Simulation summary

formula & symmetry & system & functional & remark & result \\
\hline
F⁻ formation from gaseous ClF2 by electron-induced ion-pair dissociation, leaving ClF⁺ & - & - & CCSD(T)//ωB97X-D3(BJ) & not checked against measurements & thermochemical reaction threshold ΔE(0 K) 9.83 eV \\
non-crystalline Ga2O3 & - & O atom (bonded to 4 Ga; 2.89 Å from the defect) at an O vacancy holding two H (charge 0; as two H on metals; the missing O was bonded to 3 Ga; nearest metals Ga at 1.6 Å, Ga at 1.8 Å, Ga at 2.7 Å, Ga at 2.8 Å and Ga at 3.4 Å) & HSE06 on r2SCAN geometries & such values missed their lab check; a learned potential made the glass & electric quadrupole coupling constant C_Q of the O-17 nucleus -1.69 MHz \\
5-layer stack of BN in Ab Bc Ca Bc Ab stacking & - & sites lettered from the bottom, anions in capitals & optB86b-vdW & not checked against measurements & separation of the closest atomic planes of layers 1 and 2 (numbered bottom to top) 3.258 Å; separation of the closest atomic planes of layers 2 and 3 (numbered bottom to top) 3.250 Å; separation of the closest atomic planes of layers 3 and 4 (numbered bottom to top) 3.250 Å; separation of the closest atomic planes of layers 4 and 5 (numbered bottom to top) 3.258 Å \\
Mo (110), bare & - & reaction MoCl5 → MoCl5* (between the inhibitors) at a full inhibitor layer of 1-octanethiol (bound by OctSH → C8H17S* + ½ H2; 5.9 per nm²), less one molecule per cell,, 1.54 nm² cell & rev-vdW-DF2//r2SCAN+rVV10 & not checked against measurements; the adsorbed precursor is ionized, so this holds only at about one per cell; the inhibitors move aside, over an unknown barrier; the reference layer relaxed to a lower form; the top may be a constrained point on the way into the layer & surface reaction barrier starting from the adsorbed state 1.18 eV \\
sublimation 1/2 Al2(C5H9O2)2(Et)4(s) → AlC9H19O2(g) (C5H9O2 has SMILES [O-]CC1CCCO1) & - & molecular crystal, space group P21/c, 4 formula units per primitive cell & r2SCAN+rVV10//rev-vdW-DF2 & the same calculation in rev-vdW-DF2 missed its lab check on differences between like compounds & magnitude of the static lattice energy (vibrations neglected) 160.8 kJ/mol; Δ_subH at 298 K (approximated by static Δ_subE − 2RT) 155.9 kJ/mol \\
rutile GeO2 & No. 136 & substitutional indium impurity at the germanium site (In_Ge), charge -1 & DFT (PBEsol) & - & minimum principal value of the onsite force-constant tensor Φii of the indium atom 16.2 eV/Å²; intermediate principal on-site spring constant k_mid of indium 23.1 eV/Å²; largest eigenvalue of the on-site force-constant matrix of In 34.0 eV/Å² \\
non-crystalline InGaZnO4 & - & Zn atom (bonded to 4 O and 1 H; to 5 O without the defect; 1.70 Å from the defect) at interstitial H (charge -1; as H on metal; nearest metals Ga at 1.7 Å, Zn at 1.7 Å, Zn at 2.8 Å, Ga at 3.1 Å and Zn at 3.2 Å) & LAK on r2SCAN geometries & such values missed their lab check; a learned potential made the glass; usually not the lowest form at this charge & ⁶⁷Zn C_Q -20.6 MHz \\
the reaction SiHI* → SiH* + I* on Si-terminated C54-TiSi2(111) & - & - & rev-vdW-DF2 & not checked against measurements & ΔE of reaction with adsorbates at infinite separation -0.12 eV \\
single Cu adatom at an A-type step on Cu(111) with 50% Mg in the edge row, at every other site & - & - & r2SCAN+rVV10 & this method missed its lab check on metal adatoms; the adatom is metastable, as it's lower once it enters or rearranges the surface; the added element's arrangement is assumed & Ead at the lower side of the step edge (isolated-atom reference, negative = stable) -3.773 eV \\
dissociative electron capture by gaseous InHI to give InH + I⁻ & - & - & PBE0-D3(BJ)//ωB97X-D3(BJ) & not checked against measurements & thermochemical reaction threshold ΔE(0 K) -1.23 eV \\
c-Si & - & interstitial nitrogen atom (N_i), charge 0, spin 1/2, about Cs symmetry, nucleus: N with 3 Si at 1.73 to 1.78 Å, part of the defect, 1.73 Å from the atom with the most spin & r2SCAN on HSE06 geometries & - & ¹⁴N quadrupole coupling constant e²qQ/h -2.39 MHz; Voronoi spin population of the atom 0.022 electrons \\
a-Al2O3/a-InGaZnO4 stack & - & O atom (bonded to 4 Al at 1.77 to 2.11 Å; 4.1 Å from the defect's centre; 4.5 Å into the amorphous Al2O3 from the interface) at an O vacancy (charge +2; 0.4 Å into the amorphous Al2O3 from the interface) in a stack & HSE06 ΔSCF & atoms' shifts narrowly missed their lab check; one small model of the interface; includes a wider rearrangement of the stack; atoms move off their sites & O 1s binding energy shift with respect to the same atom without the defect 1.51 eV \\